Al2Mo5V [P-4m2] by r2SCAN meta-GGA -> shortest V–Mo distance 2.44 Å, shortest Mo–Mo bond length 2.46 Å, shortest Mo–Al distance 2.72 Å
Ni2Ag3O4 [P6_3/mmc] by r2SCAN meta-GGA -> electronic density of states at the Fermi level N(EF) 0.43 per eV per atom
Y6Ca2RaO12 [P-6] by r2SCAN meta-GGA -> E_above_hull 35 meV atom⁻¹, cohesive energy of the solid 6.66 eV per atom, crystal density 5.56 g/cc, formation energy with SOC -3.593 eV per atom
C12H8ClNO5S [P-1] by r2SCAN+rVV10 shifted to the HSE06 gap -> refractive index at 589 nm at 17° to the c axis 1.64, real part of the refractive index at 589 nm with the electric field 16° off the b axis 1.89, real part of the refractive index at 589 nm with the electric field 26° off the a axis 2.02
Zn4AuAg [F-43m] by r2SCAN meta-GGA -> perceptual lightness L* 87, a* -2, b* value -3, C* value in CIELAB color space 4
ScAgTe2 [P-3m1] by r2SCAN+rVV10 -> B/G ratio 2.63, compressional wave velocity 3.72 km s⁻¹, transverse sound velocity 1.87 km s⁻¹, average sound velocity 2.10 km s⁻¹, TD 211 K, κph,min 0.47 W/m·K
Sc3FePd2 [P4/mmm] by r2SCAN meta-GGA -> bare intraband plasma frequency ħω_p 5.37 eV, smallest principal Drude plasma energy ħω_p 4.61 eV, position of the lowest plasmon resonance 11.20 eV, plasmonic figure of merit −ε′/ε″ at 633 nm 0.42, solar absorptivity of the opaque material 40 %, daylight transmittance of a 10 nm film 40 %
Ti3NiZnMgO9 [P3] by r2SCAN+U -> shortest Ti–O distance 1.87 Å, shortest Zn–O distance 2.01 Å, shortest Mg–O distance 2.05 Å, shortest Ni–O distance 2.06 Å
TlLi4F7 [F-43m] by r2SCAN meta-GGA -> ΔEf -2.77 eV per atom
AlIn2Sc9 [P4/mmm] by r2SCAN meta-GGA -> avg. Bader vol. (Sc) 16.4 Å3, avg. Bader vol. (In) 40.1 Å3, avg. Bader vol. (Al) 37.5 Å3
AgCrS2 [P63/mmc] by HSE06 hybrid DFT -> theoretical Eg 1.97 eV
Sr4Li3CsCl12 [Im-3] by HSE06 hybrid DFT -> theoretical minimum direct energy gap 6.72 eV, bandgap calculated with spin–orbit coupling (SOC) 6.59 eV